DFT results

| Formula | Space group | System | Functional | Bond angle C-O-O [degrees] |
|---|---|---|---|---|
| alpha-quartz SiO2 | P3221 | C on Si's site next to interstitial O, charge 0, C1 symmetry, atom: the defect's O, with 1 C and 1 O as neighbours | r²SCAN | 110 |